Computed values

Pd2Ag4Au5 (space group C2/m, no. 12) by r2SCAN meta-GGA -> Pd 4d orbital occupancy per atom 9.5, DOS-weighted average of E − E_F over occupied Pd 4d states -2.13 eV, Ag 4d orbital occupancy per atom 9.9, DOS-weighted average of E − E_F over occupied Ag 4d states -4.46 eV, Au 5d orbital occupancy per atom 9.8, DOS-weighted average of E − E_F over occupied Au 5d states -4.29 eV
TlFeAlF6 (space group C2, no. 5) by r2SCAN+U -> electron effective mass for density of states calculations 1.2 m_0, effective density of states in the conduction band at 300 K 3.5e+19 cm⁻³, splitting between the lowest CB and the next like-spin CB 0.23 eV, opposite-spin CB edge relative to the overall CB minimum 0.18 eV, m_h* (DOS) 27 m_0, hole effective density of states (Nv) at 300 K 3.6e+21 cm⁻³
Ag2Ga10Sn (space group Fmmm, no. 69) by r2SCAN meta-GGA -> product of resistivity and electron mean free path along the least favourable axis 14.8 ×10⁻¹⁶ Ω m²
Zr3MnRh2 (space group Cmmm, no. 65) by r2SCAN meta-GGA -> mean Zr Bader volume 14.5 Å^3, mean Mn Bader volume 18.0 Å^3, mean Rh Bader volume 22.8 Å^3
Ag5Au (space group P-62m, no. 189) by r2SCAN meta-GGA -> incompressibility 110 GPa
Co3Ga2Ge2 (space group Immm, no. 71) by r2SCAN meta-GGA -> ω_p 4.81 eV, RMS Fermi velocity 5.48 ×10⁵ m/s, ρλ 12.3 ×10⁻¹⁶ Ω m², lowest plasma frequency ω_p 3.20 eV, ħω_p (max) 5.55 eV, resistivity × MFP along the best axis 9.54 ×10⁻¹⁶ Ω m²
NaMnSi2O6 (space group C2/c, no. 15) by r2SCAN+U -> hole effective density of states (Nv) at 300 K 3.4e+20 cm⁻³, VB1–VB2 splitting in the spin channel of the VBM 0.22 eV, ΔE to VB top of opposite spin 1.32 eV
Pt4Au (space group R-3m) by r2SCAN meta-GGA -> G 43.6 GPa, modulus of elasticity 123 GPa, Poisson ratio 0.42, mass density 20.7 g/cc, bulk modulus (K) 243 GPa, universal anisotropy index A^U 0.82
Zr3Al3N (space group Fd-3m, no. 227) by r2SCAN meta-GGA -> volume per atom 16 A^3/atom
Sb3Se2 (space group R-3m, no. 166) by r2SCAN+rVV10 -> unscreened Drude plasma energy 4.14 eV, lowest plasmon energy 17.18 eV, solar absorptivity of the opaque material 45 %, VLT (10 nm film) 11 %, hyperbolic window width 0.00 eV, average interband dielectric loss factor ε″ over the 800–2500 nm band 17
Sc6AgIn5 (space group Cmmm, no. 65) by r2SCAN meta-GGA -> elastic constant C44 56.7 GPa, elastic constant C55 58.2 GPa, elastic constant C66 26.1 GPa
W2Fe3Pt4 (space group C2/m, no. 12) by r2SCAN meta-GGA -> W 5d orbital occupancy per atom 5.0, DOS-weighted average of E − E_F over occupied W 5d states -3.35 eV, Fe 3d orbital occupancy per atom 6.6, DOS-weighted average of E − E_F over occupied Fe 3d states -3.12 eV, Pt 5d orbital occupancy per atom 8.9, DOS-weighted average of E − E_F over occupied Pt 5d states -4.44 eV
Y3Au7Ga4 (space group C2/m, no. 12) by r2SCAN meta-GGA -> density of states at the Fermi energy including spin-orbit interaction 0.42 per eV per atom
Hf2RhCu (space group P4/mmm) by r2SCAN meta-GGA -> electronic DOS at the Fermi energy 0.74 per eV per atom
Na2PtS2 (space group Cmc2_1, no. 36) by r2SCAN meta-GGA -> elastic constant C44 22.2 GPa, elastic constant C55 10.1 GPa, elastic constant C66 16.6 GPa
Mg4Ag5Sn (space group P4/mmm) by r2SCAN meta-GGA -> mean Mg Bader volume 6.3 Å^3, mean Ag Bader volume 27.7 Å^3, mean Sn Bader volume 23.5 Å^3
CaRhIr2Ga4 (space group R-3m, no. 166) by r2SCAN meta-GGA -> unscreened Drude plasma energy 3.53 eV, minimum unscreened plasma energy over polarizations 1.73 eV, lowest plasmon energy 17.69 eV, solar absorptivity of the opaque material 46 %, VLT (10 nm film) 23 %, hyperbolic window width 0.00 eV
Cu3TiCl2F6 (space group P-1, no. 2) by r2SCAN+U -> magnetic moment per atom 0.0 μ_B/atom
C26H24N2NiO2S4 (space group P-1, no. 2) by r2SCAN+rVV10 -> slope of E_g versus pressure -20.4 meV/GPa, computed volumetric deformation potential of the energy gap 0.23 eV, computed dE_g^dir/d ln V 0.24 eV, bulk modulus (K) 11.4 GPa
Ag3BiSe4 (space group I-42m, no. 121) by r2SCAN+rVV10 (remark: metallic, and in good metals electrons carry most of the heat) -> κ_e at 300 K (Wiedemann–Franz, r2SCAN) 5.4 W/(m·K), K/G 6.43, v_l 3.16 km/s, v_t 1.14 km/s, average speed of sound 1.29 km/s, θ_D 127 K, theoretical minimum κ_L 0.33 W/(m·K)
SrMgCu2Ga2 (space group P-3m1, no. 164) by r2SCAN meta-GGA -> hyperbolic window width 0.76 eV, average interband dielectric loss factor ε″ over the 800–2500 nm band 20
GdSBr (space group P21/c) by r2SCAN+rVV10 -> Gd 5d orbital occupancy per atom 1.7, Gd 4f orbital occupancy per atom 7.1, gadolinium 4f band centre (filled states only, valence band top at zero) -4.23 eV, S 3p orbital occupancy per atom 4.7, sulfur 3p band centre (filled states only, valence band top at zero) -1.63 eV, Br 4p orbital occupancy per atom 5.4
Ir7Pt (space group Fm-3m, no. 225) by r2SCAN meta-GGA -> reflectance at 450 nm 75 %, reflectance at 550 nm 74 %, reflectance at 633 nm 76 %, reflectance at 650 nm 76 %
AgMgAlF6 (space group P-31c, no. 163) by r2SCAN meta-GGA -> computed smallest valence-to-conduction band separation at the same k-point 3.54 eV